Computed values

formula	symmetry	theory	result
Cs2Y2Hg2SeS5	Amm2	r²SCAN	mean distance from S to its 3 nearest neighbours 2.697 Å
monoclinic Pb6SSe3Te2	Cm	r²SCAN	mean distance from S to its 3 nearest neighbours 2.834 Å; mean distance from Te to its 3 nearest neighbours 3.117 Å